First-principles data

* Ca3Ni2Ge7 in Cmmm: r2SCAN mean net atomic charge of Ca from Bader analysis 1.37 e, mean net atomic charge of Ni from Bader analysis -0.47 e, mean net atomic charge of Ge from Bader analysis -0.45 e
* TbTe in Fm3̄m: r2SCAN+rVV10 mean net atomic charge of Tb from Bader analysis 1.53 e, mean net atomic charge of Te from Bader analysis -1.53 e
* Sr₂Ir₄SnSb₃ in P4̄m2: r2SCAN mean net atomic charge of Sr from Bader analysis 1.42 e, mean net atomic charge of Ir from Bader analysis -1.11 e, mean net atomic charge of Sn from Bader analysis 0.62 e, mean net atomic charge of Sb from Bader analysis 0.33 e
* Tl2NiCl2F2 in C2/m: r2SCAN+U+rVV10 mean net atomic charge of Tl from Bader analysis 0.81 e, mean net atomic charge of Ni from Bader analysis 1.30 e, mean net atomic charge of Cl from Bader analysis -0.68 e, mean net atomic charge of F from Bader analysis -0.78 e